Simulation summary

Compound & Symmetry & Method & Calculated electronic band gap [eV] \\
\hline
Hf$_{3}$Te$_{2}$ & I4/mmm & DFT-HSE06 & 0.00 \\